Computed values

RPBE on rescaled r2SCAN geometries run on cubic tungsten mononitride in Pm-3m, no. 221, Br at a vacancy trap on the W sublattice (remark: not checked against measurements; the lowest interstitial has a host atom off its site, which may take a high barrier to reach; in the undisturbed crystal it would dissolve less, bind to vacancies much more strongly and perhaps move faster; the small cell strains the interstitial, raising its energy) finished: log10 of the vacancies per host atom needed to trap half of the Br (100 °C) = -57.7, log10 of the vacancies per host atom needed to trap half of the Br (400 °C) = -32.0, log10 of the vacancies per host atom needed to trap half of the Br (800 °C) = -20.1